With r2SCAN+D3(BJ), we obtain for neutral S on the W site in WTaS3Se [P3m1] (calculated in a cell of 24 atoms) a density of states within about 0.4 eV of the Fermi level of 0.476 states/eV per atom.

Calculations on ordered Zr0.5Ti0.5NbB4 [Cmmm] with DFT (r2SCAN) yield a density of 6.110 g/cm³, a mean distance to the nearest neighbour of 1.994 Å, a lattice constant a of 6.200 Å, a lattice constant b of 10.75 Å, a lattice constant c of 3.356 Å and a mean distance from Nb to its 12 nearest neighbours of 2.455 Å.

Calculations on the (0001) surface of Na [P63/mmc] (15.5 Å film) with SevenNet-0 (machine-learned potential) yield a surface energy of 0.10 J/m². As measured, Na (bcc, Im-3m) has a mean surface energy of 0.273 J/m² (polycrystal, ultrasonic measurement).

With DFT (PBE), we obtain for Al6As2PSb3 [Cm] (remark: doubtful: it includes the strain energy of another functional's geometry) an energy of mixing from Al2AsSb and Al2PSb in the R3m structure of -0.463 meV/atom.